Computed values

- fluorine incorporated in place of oxygen in the amorphous InGaZnO4 network, oxygen position formerly bound to one gallium (1.83 Å) and three indium atoms (2.11, 2.18, 2.27 Å): HISS (remark: a learned potential made the glass; not checked against measurements; one site in one model) reaction energy Er for occupying the vacant O site from ½F2 (charge state going from 0 to +1, electron chemical potential at the CBM, negative if downhill) -4.41 eV, reaction energy Er for occupying the vacant O site from ½F2 (charge state going from +2 to +1, electron chemical potential at the CBM, negative if downhill) -5.72 eV
- initially bare Al(110), after adsorbing 1.1 N per nm², 0.90 nm² cell: r²SCAN+rVV10 pre-modification mean Bader charge of surface Al that becomes bonded to 1 added N 0.00 e, mean QTAIM (Bader) atomic charge of surface Al in the modified surface, 1 added N attached 0.69 e, ⟨d(Al–Al)⟩ of the intact back bonds before modification for surface Al bonded to 1 of the added N atoms 2.806 Å, average backbond length to Al after the modification for surface Al bound to 1 of the added N (intact backbonds only) 2.850 Å
- oxygen vacancy (V_O) close to the interface between amorphous Al2O3 and amorphous In3GaZn2O8, 2.1 Å into the amorphous Al2O3 from interface 2, total charge +1, reaction: H in the O vacancy → the vacancy + H on a nearby anion: r2SCAN (remark: one path at one site in one model; not checked against measurements) forward barrier height 3.02 eV
- Hf0.5Zr0.5O2:Te (Pca2₁, Te on 12.5% of cation sites), zero pressure, single Hf14Zr14Te4O64 SQS realization, uniform (no nucleation or domain walls) switching through the tetragonal phase: LDA (remark: not checked against measurements; the tetragonal structure is distorted) ferroelectric switching barrier 74.9 meV per formula unit, end-point energy difference of the switching path (final minus initial) at fixed dopant arrangement 1.5 meV per formula unit, ferroelectric polarization Ps along c, half of the total reversal 2P_s 47.3 μC/cm2
- single H2O inserted into amorphous In-Ga-Zn oxide (1:3:2 cation ratio) as an intact molecule or an OH pair, at a site beside a void where it rests at charge 0 as two hydroxyls, with O bonded to Ga at 1.86 Å, Zn at 1.94 Å, and O bonded to Ga at 1.87 Å: DD-PBE0 (remark: a learned potential made the glass; not checked against measurements, and a related check on crystals missed; one site in one model) energy of the dissociated state (two OH groups) relative to the molecular state -0.41 eV
- free-standing (110) slab of tetragonal (P42/nmc) HfO2 with 6 cation layers, 2 adsorbed HF per face per 26 Å² surface unit cell, indices based on a 3.6 × 3.6 × 5.2 Å unit cell: r²SCAN+rVV10 (remark: not checked against measurements; it may have no barrier to the lower form; the bare film was held to its symmetry; only metastable) integral adsorption energy per HF, starting from the uncovered film (negative for exothermic uptake) -2.700 eV
- gaseous HfPh4: PBE0-D3(BJ) μ 0.00 D, E(HOMO) -7.15 eV, calculated HOMO-LUMO separation 5.64 eV, ZPE 942.9 kJ mol⁻¹, absolute entropy at 298 K (standard state) 691 J/(mol K), calculated harmonic wavenumber of the strongest IR absorption band 1105 cm⁻¹
- phosphorus substituting for aluminum at the Σ7 (321)[-111] symmetric tilt grain boundary in CsCl-type NiAl, solute on the roomiest Al site, 0.92 nm² of boundary per solute atom: r2SCAN (remark: not checked against measurements) E_seg relative to a substitutional site in bulk NiAl (negative if bound) -0.19 eV